Simulation summary

Task: estimate the PBE+D3(BJ) result for Bi2InSbTe6 [R3m] (-2.4% biaxial strain in the (0001) plane).
Answer: lattice parameter along the a axis 4.223 Å, c-axis length 61.12 Å, crystal density 7.496 g/cc, average nearest-neighbor distance 3.019 Å, shortest Te nearest-neighbour distance 2.890 Å and first-shell Te bond distance (max.) 3.230 Å